Computed values

| Compound | Symmetry | Theory | Cell volume per atom [Å^3/atom] |
|---|---|---|---|
| CsAl₂I₆F | Pa-3 | DFT (r2SCAN) | 47.4 |
| Sn(NH₃)ICl | P-1 | rev-vdW-DF2 | 19.1 |